Simulation summary

gaseous BMe2(Me-amd), name: (N,N'-dimethylacetamidinato)dimethylborane; PBE0-D3(BJ)//ωB97X-D3(BJ) (remark: not checked against measurements; the ion is at best metastable; a dipole-bound anion wouldn't show in this basis); adiabatic electron affinity: -0.67 eV